First-principles data

| formula | symmetry | system | theory | remark | result |
|---|---|---|---|---|---|
| U-Ir-In compound U2Ir2In | #127 | - | r2SCAN | - | V_zz at the Ir nucleus -28.3 ×10²¹ V/m²; EFG asymmetry parameter η at the Ir site 0.80; Ir quadrupolar coupling constant C_Q (absolute value) 558 MHz; highest-frequency Ir NQR line 307 MHz |
| La7Ni2S2 (lanthanum nickel sulfide) | #44 | - | r2SCAN | - | density of states at the Fermi level 0.59 per eV per atom; bare electronic specific heat coefficient γ 15.4 mJ/(mol K²) |
| Ca6Pb2N (calcium lead nitride) | #225 | - | r2SCAN | - | DOS at the Fermi level (SOC included) 0.014 per eV per atom |
| beta-lithium sulfate | #14 | calculated at 300 K | r2SCAN | - | phonon frequency at which cumulative κ_lat reaches 50% of the total 59 cm-1 |
| 2H-silver nickelate | #194 | - | r2SCAN | - | spin-wave exchange stiffness D 753 meV Å²; A_ex 6.6 pJ/m |
| Ru(0001) on LiGaO2(100) (β-NaFeO2 structure) | - | - | r²SCAN+rVV10 | this method failed a lab check: a work of adhesion's change between two substrates | W_sep 1.54 J/m²; W_ad (capped at 2γ_metal) 1.54 J/m²; Young's contact angle 122 ° |
| Hf3Ti on amorphous SiO2 | - | - | r2SCAN | a learned potential made the glass; the effective work function missed its lab check | work per unit area to separate the interface without relaxation 2.742 J/m² |
| LiGdNiSn | F-43m | - | r²SCAN+SOC | - | MCA constant -0.57 MJ/m³; MCA energy -0.25 meV per magnetic atom |
| Lu2OsB6 | Pbam | 189Os Mössbauer spectrum | r2SCAN | - | Os IS (vs. 189Ir source) 0.00 mm/s; Os Mössbauer quadrupole coupling constant e²qQ 4.62 mm/s; V_zz at the Os nucleus 6.49 ×10²¹ V/m²; EFG asymmetry parameter η at the Os site 0.80 |
| MoCr3N (molybdenum chromium nitride) | #221 | - | r2SCAN | - | θ_CW 758 K |
| Co-Ru-Ir compound CoRu4Ir | #38 | - | r²SCAN+SOC | - | MCA constant 0.17 MJ/m³; MCA energy 0.084 meV per magnetic atom |
| ZrMoO5 (zirconium molybdenum oxide) | #15 | - | r2SCAN | - | hole Fröhlich parameter α_h 6.76 |
| Mn-Pd-Au compound MnPd14Au | #123 | - | r2SCAN | - | V_zz at the Au nucleus 1.98 ×10²¹ V/m²; EFG asymmetry parameter η at the Au site 0.00 |
| FeRh5Ga4 | P4/mmm | - | r²SCAN+SOC | - | MCA constant -0.32 MJ/m³; MCA energy -0.27 meV per magnetic atom |
| Fe-Ni-Ir compound Fe2Ni6Ir | #12 | - | r2SCAN | - | V_zz at the Ir nucleus -3.30 ×10²¹ V/m²; EFG asymmetry parameter η at the Ir site 0.99; Ir quadrupolar coupling constant C_Q (absolute value) 65.2 MHz; highest-frequency Ir NQR line 37.6 MHz |
| GeSb4S7 | P21/m | - | r²SCAN+SOC | The undoped crystal's own electrons and holes change the coefficient by 10 μV/K or more up to 10¹⁸ per cm³ at 900 K, and the second set's often at heavier doping and lower temperature too. Those values hang on the gap, and on giving electrons and holes the same relaxation time. r2SCAN usually makes a gap too narrow. HSE06 gives these bands a gap of 1.58 eV | zero-doping Seebeck coefficient at 900 K in the second most conductive principal direction 23 μV/K |
| La2Co3Ru | Cm | - | r²SCAN+SOC | - | Ru orbital magnetic moment (spin quantization axis along [0.33 0 1]) 0.029 μB; orbital moment μ_L of Ru for b-axis magnetisation 0.020 μB |
| Mg2NiAu | P4/mmm | - | r2SCAN | - | V_zz at the Au nucleus -5.40 ×10²¹ V/m² |
| LaCoNi | P-6m2 | - | r²SCAN+SOC | - | MCA constant 0.42 MJ/m³; MCA energy 0.15 meV per magnetic atom |
| ScPt2Si2 | C2/m | - | r2SCAN | - | V_zz at the Pt nucleus -6.33 ×10²¹ V/m²; EFG asymmetry parameter η at the Pt site 0.66 |
| Hf-Zr-Ir compound Hf2ZrIr | #63 | - | r2SCAN | - | V_zz at the Hf nucleus -4.16 ×10²¹ V/m²; EFG asymmetry parameter η at the Hf site 0.86; Hf quadrupolar coupling constant C_Q (absolute value) 339 MHz; highest-frequency Hf NQR line 66.8 MHz |
| BaFeRhO6 (barium iron rhodium oxide) | #149 | - | r²SCAN+U | - | one-dimensional rms displacement of Ba atoms at 298 K 0.098 angstrom; one-dimensional rms displacement of Fe atoms at 298 K 0.076 angstrom; one-dimensional rms displacement of Rh atoms at 298 K 0.074 angstrom; one-dimensional rms displacement of O atoms at 298 K 0.100 angstrom |
| Ca5Ir3O12 (calcium iridium oxide) | #189 | neutral Ir-site vacancy (VIr), under iridium-rich conditions | r2SCAN | ends as Ca on Ir's site, 3.9 Å from a vacancy of Ca | energy of formation 3.70 eV |
| Li2FePd3O8 (lithium iron palladium oxide) | #166 | - | HSE06 | - | calculated band-gap energy 0.13 eV |
| Ag2CdF6 | P-1 | - | HSE06 | - | calculated band-gap energy 2.86 eV |
| TiHg2Cd | P4/mmm | - | r2SCAN | - | Hg quadrupolar coupling constant C_Q (absolute value) 175 MHz; highest-frequency Hg NQR line 87.8 MHz |
| ScSbTe3 | #62 | - | r²SCAN+SOC | The undoped crystal's own electrons and holes change the coefficient by 10 μV/K or more up to 10¹⁸ per cm³ at 600 K and up to 10¹⁹ at 900 K, and the second set's often at heavier doping and lower temperature too. Those values hang on the gap, and on giving electrons and holes the same relaxation time. r2SCAN usually makes a gap too narrow. HSE06 gives these bands a gap of 0.95 eV | Seebeck coefficient S (undoped, DOS scattering, 300 K) 57 μV/K |
| chalcopyrite zinc germanium arsenide | #122 | substitutional O on the As site (OAs) | HSE06 | - | (0/+) CTL above the VBM 0.08 eV; (0/+) CTL below the CBM 0.96 eV; (−/0) CTL above the VBM 0.48 eV; (−/0) CTL below the CBM 0.56 eV |
| Fm-3m PbSe(100) on P42/mnm MgF2(100) | - | - | r²SCAN+rVV10 with HSE06 band edges | this method missed its lab check | CBO (PbSe relative to MgF2) -2.71 eV |
| V-Ir-Pd compound VIr2Pd | #38 | - | r2SCAN | - | EFG asymmetry parameter η at the Pd site 0.50 |
| Ba-Ir-Au-Sn compound Ba2IrAu3Sn4 | #115 | - | r2SCAN | - | Ir quadrupolar coupling constant C_Q (absolute value) 72.1 MHz; highest-frequency Ir NQR line 36.0 MHz |
| ordered Cd0.8Zn0.2Te | #160 | n-type conduction | HSE06+SOC | - | (S²σ/τ)_max at room temperature 1.3 ×10¹⁰ W/(m K² s); (S²σ/τ)_max at T = 600 K 3.4 ×10¹⁰ W/(m K² s); (S²σ/τ)_max at T = 900 K 5.9 ×10¹⁰ W/(m K² s) |